Calculated properties

[r2SCAN+U+rVV10] Cl6SnTlV (P312, trigonal): number of electrons in occupied 3d states per V atom = 3.4, V 3d-band center vs. VBM (occupied states) = -2.47 eV, number of electrons in occupied 3p states per Cl atom = 5.4, Cl 3p-band center vs. VBM (occupied states) = -3.17 eV
[r2SCAN] Al3F12KRb2 (R-3m, rhombohedral): minimum Al–F interatomic distance = 1.75 Å, minimum K–F interatomic distance = 2.60 Å, minimum Rb–F interatomic distance = 2.77 Å